Calculated properties

## Ag3Ga [Pm-3m]
OFR2 results
density of states N(E) averaged over approximately EF ± 0.2 eV: 0.308 states/eV per atom

## HgInPTe [R3m]
WC results
density of states N(E) averaged over approximately EF ± 0.2 eV: 0.039 states/eV per atom

## LiNi7 [Fm-3m], on the lattice of PtNi7
PBEsol results
density of states N(E) averaged over approximately EF ± 0.2 eV: 1.201 states/eV per atom
DOS spin polarization near EF: -67.87 %
maximum spin magnetic moment on a single atom: 0.591 μB

## IrTaZn [Imm2]
r2SCAN results
density of states N(E) averaged over approximately EF ± 0.2 eV: 0.507 states/eV per atom
mean Fermi speed: 5.174 10⁵ m/s
intraband plasma frequency ωp (isotropic average): 5.049 eV
mean ρ0 × λ over crystal directions: 11.07 10⁻¹⁶ Ω m²

## RhTi2 [I4/mmm]
LDA results
density of states N(E) averaged over approximately EF ± 0.2 eV: 0.459 states/eV per atom
mean Fermi speed: 4.322 10⁵ m/s

## Pt2RuV [P4/mmm]
rev-vdW-DF2+SOC results
density of states N(E) averaged over approximately EF ± 0.2 eV: 0.978 states/eV per atom
maximum spin magnetic moment on a single atom: 0.367 μB
magnitude of the largest atomic orbital magnetic moment: 0.008 μB

## YAg2Si2 [I4/mmm]
BEEF-vdW results
density of states N(E) averaged over approximately EF ± 0.2 eV: 0.219 states/eV per atom
modulus of rigidity (Hill average): 52.13 GPa
modulus of elasticity (Hill average): 132.2 GPa
elastic constant C11: 148.7 GPa
elastic constant C12: 65.42 GPa
elastic constant C13: 66.58 GPa

## AuGa6La [P4/mmm], -2% biaxial strain in the (100) plane
r²SCAN+rVV10 results
density of states N(E) averaged over approximately EF ± 0.2 eV: 0.235 states/eV per atom

## V2Ru3 [I4/mmm]
PBEsol+SOC results
density of states N(E) averaged over approximately EF ± 0.2 eV: 0.848 states/eV per atom

## BIn4Sb5 [R3m]
WC results
density of states N(E) averaged over approximately EF ± 0.2 eV: 0.091 states/eV per atom

## fluorite-type In2Pt, +1.2% biaxial strain in the (111) plane
r2SCAN results
density of states N(E) averaged over approximately EF ± 0.2 eV: 0.365 states/eV per atom
mean Fermi speed: 11.79 10⁵ m/s
E(ε) − E(0): 2.497 meV atom⁻¹
mean biaxial stress (tension positive): 1.551 GPa

## CdNiPbRh [F-43m]
HISS results
density of states N(E) averaged over approximately EF ± 0.2 eV: 0.413 states/eV per atom
mean Fermi speed: 8.305 10⁵ m/s